Calculated properties

| Formula | Case | Functional | Remark | Result |
|---|---|---|---|---|
| tetragonal rutile SnO2 | (Nb_Sn + Zn_Sn) complex, charge +1, spin 1, about C1 symmetry, nucleus: Sn with 6 O at 2.02 to 2.20 Å, 4.93 Å from the atom with the most spin | DD-PBE0 on HSE06 geometries | - | net spin on the atom (in its Voronoi cell) -0.006 electrons |
| initially clean NiAl(110) with 4.3 Cl atoms added per nm² | recoil ejection of Cl from the surface, kick along the outward normal to the Cl atom, which has 1 Cl-Ni and 1 Cl-Al bonds to the surface and is outermost, 0.92 nm² cell at 0 K, one trajectory after a recoil of 4.006 eV | r²SCAN molecular dynamics | - | rise of the Cl (at 13.01 fs) 0.59 Å; rise of the Cl (at 24.18 fs) 1.03 Å; rise of the Cl (at 39.81 fs) 1.56 Å; rise of the Cl (at 55.18 fs) 2.00 Å; rise of the Cl (at 76.79 fs) 2.53 Å; rise of the Cl (at 100.16 fs) 3.03 Å |
| thermal ALD of Ni on Ni(111) from Ni(tmeda)Cl2, then Si2H6 | doses: 10 Pa for 2 s then 100 Pa for 10 s, with 5 s purges, tmeda: tetramethylethylenediamine | a mean-field microkinetic model on rev-vdW-DF2 (worse than guessing on published processes) | this model missed its lab check; the model has no sink for the precursor's carbon, so any that stays limits growth; some by-products' volatility is assumed; by-products leave only because the model's crowding weakens their binding; self-limited growth, with solid C favoured | net Ni growth per cycle (200 °C) 11 atoms/nm²; net Ni growth per cycle (400 °C) 3.1 atoms/nm² |
| GaAs (F-43m) with Ca on 3.12% of the Ga sites (6.9×10²⁰ cm⁻³) | periodic array of neutral dopants, at the undoped r2SCAN lattice, no spin-orbit coupling | LAK on r²SCAN geometries | the same calculation in HSE06 missed its lab check | rise of the absorption edge (undoped host with as many holes in rigid bands) 0.415 eV; optical effective mass (undoped host with as many holes in rigid bands) 0.426 m_e; unscreened plasma energy (undoped host with as many holes in rigid bands) 1.49 eV |
| amorphous phase of GeS2 | one Cl2 molecule, at one cell's bottleneck, in a ring of 9 Ge and 9 S atoms, centred 2.16 Å from the nearest atom of the undisturbed glass, closest contact Cl to S 3.08 Å | transition-state theory on r²SCAN+rVV10 | not checked against measurements; a learned potential made the glass; may hold only below about 10^3 Pa; for the intact gas, which may also react with the glass; one of the path's saddles is unconfirmed, so the barrier may be too low; uncertain by an order of magnitude or more; a real film may be far more permeable | log10 of the permeability in mol/(m s Pa) (that cell's, dilute gas, 25 °C) -19.9 |
| diamond cubic Si | (C_Si + Fe_i) complex, total spin moment of 3 μB in the +1 charge state and 2 μB in the 0 charge state, with a metastable structure in the 0 charge state | DD-r²SCAN | the pair isn't bound at some charges; such values missed their lab check | emission width at 0 K (electron capture at charge +1) 0.10 eV; emission width at 0 K (hole capture at charge 0) 0.14 eV |
| silicon adatom on aluminum (110) | - | transition-state theory on PBEsol with r²SCAN+rVV10's prefactor | the same calculation in r2SCAN+rVV10 missed its lab check on barriers | rate per path of hopping in the second easiest direction (25 °C) 6.2e-05 s⁻¹; rate per path of hopping in the second easiest direction (100 °C) 0.14 s⁻¹; rate per path of hopping in the second easiest direction (250 °C) 960 s⁻¹; rate per path of hopping in the second easiest direction (400 °C) 130000 s⁻¹ |
| alpha-cristobalite SiO2 (101) surface carrying 4.9 × 10¹⁴ single silanols/cm² | band of the rock of CH3 bonded to N (the 2nd highest in wavenumber of 3 such; 2 modes per cell) at the reacting site after the step O-Mo(NMe2)3* → O-MoH(NMe2)2* + MeN=CH2 (earlier: Mo(NMe2)4 binds at O-H and loses NMe2 as HNMe2), A_cell = 1.6 nm² | rev-vdW-DF2 | such values missed their lab check in r2SCAN+rVV10; the product may have lower forms | harmonic wavenumber (intensity-weighted mean) 1096 cm-1 |
| reaction Rh(acac)(cod)* → Rh(cyclo[CCH2CH2CHCHCH2CH2CH])(acac)* + H* on Rh(211) precovered with 7.3 CO per nm² | 1.78 nm² cell, acac: acetylacetonate, cod: 1,5-cyclooctadiene | harmonic transition-state theory on r²SCAN+rVV10//rev-vdW-DF2 | the same calculation in rev-vdW-DF2 missed its lab check on clean surfaces' barriers; the slab's lower magnetic state isn't used; may be too fast, as any rise to the separated fragments isn't counted | log10 of the forward rate constant in s⁻¹ (200 °C) 6.1; log10 of the forward rate constant in s⁻¹ (300 °C) 7.2; log10 of the forward rate constant in s⁻¹ (400 °C) 8.0; log10 of the reaction probability per collision from the gas (300 °C, if the layer doesn't block it) 0.0 |
| amorphous ternary oxide containing indium and gallium in a mole ratio of 2 to 1 | O atom (of a hydroxyl; neighbours In at 2.09 Å (which has 7 O), In at 2.19 Å (6 O), In at 2.36 Å (6 O); H at 1.006 Å; 1.01 Å from the defect) at interstitial H (charge +1; as a hydroxyl; nearest metals In at 2.3 Å, In at 2.5 Å, In at 2.8 Å, In at 2.8 Å and In at 2.8 Å) | LAK on r²SCAN geometries | such values missed their lab check; a learned potential made the glass | quadrupole coupling C_Q of ¹⁷O -4.70 MHz; field-gradient asymmetry η 0.66 |
| zinc blende Ge0.5Si0.5 | point defect C_i, ordered cell, defect charge +1, 1 unpaired spin | r2SCAN | - | distance from C to Si (the 2 nearest Si) 1.84 Å; stretching force constant between C and Si (the 2 nearest Si) 13.8 eV/Å²; distance from C to Ge (the nearest Ge) 1.88 Å; stretching force constant between C and Ge (the nearest Ge) 16.4 eV/Å² |
| Ir(CH2CHCH2)(CH2CHCH)(ads) → Ir(CH2CHCH2)(ads) + CH2CHCH(ads) on Ir(100) | - | r²SCAN+rVV10//rev-vdW-DF2 | this method puts whole depositions too far uphill | reaction energy (each species adsorbed separately) -0.32 eV |
| a single Ge adatom on TiN(111), with a full layer of O in the places of the next N | - | transition-state theory on RPBE with r²SCAN+rVV10's prefactor | the same calculation in r2SCAN+rVV10 missed its lab check on barriers; an idealized termination | rate per path of hopping in the easiest direction (25 °C) 3.2e+08 s⁻¹; rate per path of hopping in the easiest direction (100 °C) 2.1e+09 s⁻¹; rate per path of hopping in the easiest direction (250 °C) 1.7e+10 s⁻¹; rate per path of hopping in the easiest direction (400 °C) 5.5e+10 s⁻¹ |
| bixbyite In2O3 exposing an adsorbate-free (111) plane | F atom (bonded to 3 In of the surface) of reacted MoF6 (split into F5MoO (with O from the slab, on In) and F (on In)), adsorbate coverage of 0.56 per nm² | HSE06 ΔSCF on r²SCAN+rVV10 geometries | its lab check passed, but had no case like this; other products may be lower | core-level F 1s binding energy (from the vacuum level of the adsorbate-free surface, calibrated to one measured line) 689.53 eV |
| the gas-phase ligand exchange Pt(CH2CHCH2)2 + Si2H6 → PtH(CH2CHCH2) + CH2CHCH2SiH2SiH3 | - | PW6B95-D3(BJ)//ωB97X-D3(BJ) | not checked against measurements | reaction enthalpy at 298 K 107.5 kJ/mol |
| WC (40-41) twin boundary | - | r²SCAN + Landauer transport | this method missed its lab check on pure metals' clean boundaries; a lower structure may exist | specific resistance 11.3 fΩ m²; mean electron reflection probability 75.4 %; Landauer conductance per area 0.06657 ×10¹⁵ S/m² |
| monoclinic ZrO2 | (Ge_Zr + Si_Zr) complex, charge -1, spin 1/2, about C1 symmetry, nucleus: Zr with 7 O at 2.05 to 2.27 Å, 3.64 Å from the atom with the most spin | DD-PBE0 on HSE06 geometries | this charge is never the stable one | quadrupole coupling eQVzz/h of ⁹¹Zr -20.2 MHz; net spin on the atom (in its Voronoi cell) 0.009 electrons |
| an extra Ni atom in amorphous Zr2Al2O7 | mean over cells' lowest sites | PBEsol on r²SCAN geometries | not checked against measurements; a learned potential made the glass; charge or spin leaves the guest in some cells | transition level above valence band (+1/0) 2.75 eV; transition level above valence band (0/-1) 3.37 eV |
| amorphous ternary oxide containing indium and gallium in a mole ratio of 1 to 1 | O atom (bonded to 1 In and 2 Ga at 1.82 to 2.22 Å), quenched sample no. 6, free of defects | r²SCAN with semicore states | such values missed their lab check; a learned potential made the glass | quadrupole coupling C_Q of ¹⁷O 4.81 MHz |
| O_i near the interfaces of the Hf0.5Zr0.5O2/SiO2/Si(001) stack | 1.5 Å into the amorphous SiO2 from interface 3, the second interface of SiO2 with Hf0.5Zr0.5O2, bonded to 1 O + 1 Si at charge 0, bonded to 2 Si at charge -2 | HSE06 | one site in one model | net spin moment (charge state -2) 0.00 μB; length of the O atom's shortest bond, to Si (charge state -2) 1.606 Å; intrinsic atomic orbital (IAO) charge of the O atom (charge state -2) -0.91 e |
| Si-N bond breaking in silicon nitride (modeled by the cluster Si(NH2)F2-NHSiH3) by an aqueous F⁻/NH4⁺ etchant | 3 more waters included explicitly, 1 mol dm⁻³ etchant with its components already associated, proceeds associatively | ωB97M-V/SMD//B3LYP-D4 | this method missed its lab check | Gibbs energy of the fourth transition state relative to the separated reactants (H transfer, 25 °C) -27.4 kJ/mol; Gibbs energy of the fourth intermediate relative to the separated reactants (adduct, 25 °C) -50.1 kJ/mol; Gibbs energy of the fifth transition state relative to the separated reactants (Si-N breaks, 25 °C) -21.8 kJ/mol; Gibbs energy of the product complex relative to the separated reactants (25 °C) -62.0 kJ/mol |
| RuCl2(CO)3 adsorbed on Ru(0001) already carrying 7.9 NH adsorbates per square nanometre | lateral cell area: 1.02 nm² | RPBE//rev-vdW-DF2 | the same calculation in rev-vdW-DF2 missed its lab check on clean surfaces; the layer rearranges into a higher form than its reference, and a lower one may exist; an adsorbed state may be short-lived; it may split as it lands | change in adsorption energy from the clean surface (positive if weaker) 2.25 eV |
| CoCp(CO)2 adsorbed on hydroxylated monoclinic HfO2(001), with 7.6 bridging OH per nm² | 0.95 intact molecules per nm² | r²SCAN+rVV10 | - | net Bader charge on the adsorbate 0.04 e; vacuum level shift on adsorption -0.95 eV |
| O_i in a-In-Ga-Zn-O (In:Ga:Zn = 1:3:6) | avg. over sites | HSE06 (relaxed in HSE06) | a learned potential made the glass; not checked against measurements; it may sooner change its charge at most sites; a lower hop is often missed | lowest single-hop barrier (charge 0, the O-O bond passes to another pair of O) 1.43 eV |